Calculated properties

With r2SCAN+U shifted to the HSE06 gap, we obtain for trigonal FeBPO$_4$(OH)$_2$ [P3$_2$21] a direct absorption onset at α = 1 μm⁻¹ of 4.23 eV, a theoretical E$_{onset}$ − E$_g$ of 0.25 eV, a direct absorption onset at α = 10 μm⁻¹ of 7.26 eV, a direct-transition absorption coefficient α(589 nm) of 0.00 per μm and a photovoltaic efficiency limit of a 0.5 μm film from direct optical transitions of 0.0 %.
With r2SCAN meta-GGA, we obtain for orthorhombic gallium rhodium sulfide (GaRhS$_3$) [Pnma] a mean energy of the filled sulfur 3p states measured from the valence band edge of -3.10 eV.
With r2SCAN+rVV10, we obtain for C18H15Cl3N2Zn [P-1] a formation energy relative to the convex hull of 162 meV per atom, an energy of cohesion of 5.02 eV/atom and a mass density of 1.73 g/cm3.
With r2SCAN meta-GGA, we obtain for cubic V$_6$SiSb [Pm-3] a DOS at E$_F$ with SOC of 1.06 per eV per atom.
With r2SCAN meta-GGA, we obtain for NbMoB2 [Pmc21] a bulk elastic modulus of 297 GPa.
With r2SCAN meta-GGA, we obtain for trigonal yttrium aluminum sulfide (Y$_6$Al$_3$S$_{14}$) [P3] a bulk modulus B of 65.9 GPa.
Calculations on monoclinic C$_{12}$H$_{17}$NS$_2$ [P2$_1$] with r2SCAN+rVV10 yield a closest H–N contact distance of 1.02 Å, a closest C–H contact distance of 1.08 Å, a d$_{NN}$(C–C) of 1.39 Å and a closest C–S contact distance of 1.82 Å.
With HSE06 hybrid DFT, we obtain for orthorhombic francium potassium chloride (FrK$_4$Cl$_5$) [Immm] a theoretical smallest valence-to-conduction band separation at the same k-point of 5.92 eV, a theoretical band gap including spin-orbit coupling of 5.70 eV and a theoretical spin-orbit-corrected direct band-gap energy of 5.75 eV.